According to HSE06 on r2SCAN+rVV10 geometries, a nonpolar o-phase (Pbcn) Hf₀.₅Zr₀.₅O₂ (100) film with 8 layers of metal ions and vacuum on both sides (indexed on a 4.9 × 5.7 × 5.2 Å cell, Hf and Zr in alternate planes, bare) (remark: not checked against measurements; the k-mesh can miss a band edge) has an E_vac − E_CBM(bulk) averaged over both faces of 2.38 eV.

At the r2SCAN+rVV10 level, an antipolar o-ZrO₂ (100) film (Pbca, freestanding, 6 cation layers thick) (indexed on a 10.1 × 5.3 × 5.1 Å cell, at +3% biaxial strain, bare) (remark: not checked against measurements; it may have no barrier to the lower form; only metastable; the k-mesh can miss a band edge) shows an E_vac − E_CBM(bulk) averaged over both faces of 3.79 eV.

According to r2SCAN+rVV10, an m-HfO₂ (010) slab in vacuum (P21/c, 6 cation layers) (at +1.5% biaxial strain, bare) (remark: not checked against measurements; the k-mesh can miss a band edge) has an E_vac − E_CBM(bulk) averaged over both faces of 3.65 eV.

At the r2SCAN+rVV10 level, a free-standing (100) film of 6 cation layers cut from θ (C2/m) Al2O3 (indexed on a 11.8 × 2.9 × 5.6 Å cell, 2×1 cell, with 3 H2O taken up on each face per 33 Å² cell) (remark: not checked against measurements; some molecules are loosely bound and turn easily; sensitive to the arrangement of H; the k-mesh can miss a band edge) shows an E_vac − E_CBM(bulk) averaged over both faces of -0.08 eV.

According to HSE06 on r2SCAN+rVV10 geometries, a free-standing (110) film of 4 cation layers cut from rutile (P42/mnm) TiO2 (at -2% biaxial strain, bare) (remark: not checked against measurements; the k-mesh can miss a band edge) has an E_vac − E_CBM(bulk) averaged over both faces of 5.03 eV.

According to r2SCAN+rVV10, an isolated slab of 3 cation layers cleaved from bulk rutile GeO₂ (P42/mnm) along the (001) plane (bare, held to its symmetry) (remark: not checked against measurements; keeps its phase only while its symmetry is held; the k-mesh can miss a band edge) has an E_vac − E_CBM(bulk) averaged over both faces of 5.29 eV.